Simulation summary

At the PBEsol level, orthorhombic MnPt$_2$ (Immm) (remark: not the ground state) shows a volume of 14 Å³/atom.
According to PBEsol, rhombohedral CdY$_2$PbO$_6$ (R3) (remark: doubtful) has a hole mass (harmonic mean over directions) of 2.219 m_e.
According to HSE06, monoclinic Sc$_6$As$_2$PSe$_3$ (C2/m) has a lowest optical phonon at the zone centre (negative if imaginary) of 96.27 cm⁻¹.
According to r2SCAN, SrCaMgP2 (Cmc21) has a hole mass (harmonic mean over directions) of 0.512 m_e.
According to PBEsol, Cs4Cu3AgPo4 (I-42m) has a highest zone-centre vibration of the computed cell of 114.2 cm⁻¹.
According to PBEsol, cubic NiSiGe (F$\bar{4}$3m) has an energy of formation of -0.3 eV/atom.
According to HSE06, tetragonal ditungsten carbide (I4/mcm) has a volume of 12 Å³/atom.
At the vdW-DF level, KNaNb2O6 (Pm) (-1.5% biaxial strain in the (001) plane) shows a theoretical smallest direct gap of 2.922 eV.